Simulation summary

## CuAl2-type FeGe2(101), 9.4-Å-thick slab
PBEsol results
remark: not the ground state
surface energy: 1.29 J/m²

## HfZr2N3 (I4/mmm), (110) surface, 9.2 Å film
r2SCAN results
remark: doubtful: it includes the strain energy of another functional's geometry
surface energy: 1.67 J/m²

## NiSiTi(100) (P4/nmm, #129), 7.2-Å-thick slab
PBE results
surface energy: 2.39 J/m²

## CrB-type CaSi (Cmcm), (001) surface, 3.9 Å film
PBE+rVV10L results
remark: doubtful: it includes the strain energy of another functional's geometry
surface energy: 0.98 J/m²

## PtSiZr(001) (Pnma, #62), 15.2-Å-thick slab
PET-OMAD-S (machine-learned potential) results
surface energy: 2.37 J/m²

## TaRu2Al (P4/mmm), (110) surface, 8.7 Å film
PET-OMAD-S (machine-learned potential) results
surface energy: 2.58 J/m²

## NiPtSi(110) (F-43m, #216), 9.7-Å-thick slab
LDA results
remark: doubtful: it includes the strain energy of another functional's geometry
surface energy: 2.02 J/m²

## Pb4Se5Sn(11-20) (R-3m, #166), 6.6-Å-thick slab
PET-OMAD-S (machine-learned potential) results
surface energy: 0.56 J/m²

## CGeSi2(11-20) (R3m, #160), 3.4-Å-thick slab
PBE+D3(BJ) results
remark: doubtful: it includes the strain energy of another functional's geometry
surface energy: 0.62 J/m²

## Ti2HfCN2 (Imm2), (010) surface, 6.5 Å film
optB88-vdW results
remark: doubtful: it includes the strain energy of another functional's geometry
surface energy: 1.75 J/m²

## thortveitite-type Ge2In2O7(110), 15.7-Å-thick slab
PBE results
remark: doubtful: it includes the strain energy of another functional's geometry
surface energy: 0.83 J/m²

## CNNb2(11-20) (P-3m1, #164), 10.5-Å-thick slab
PBEsol results
surface energy: 3.33 J/m²

## CuPt-ordered AlAs2Ga(11-20), 4.0-Å-thick slab
PET-OMAD-S+D3(BJ) (machine-learned potential) results
surface energy: 0.87 J/m²

## rutile HfO2(001) (P42/mnm, #136), 6.4-Å-thick slab
PBE results
remark: doubtful: it includes the strain energy of another functional's geometry
surface energy: 1.55 J/m²

## Mo2Si10W3(001) (Fmmm, #69), 11.4-Å-thick slab
PBE results
surface energy: 2.29 J/m²

## bromellite (BeO), (10-10)-oriented surface, 7.0-Å-thick slab
PBE results
remark: doubtful: it includes the strain energy of another functional's geometry
surface energy: 1.31 J/m²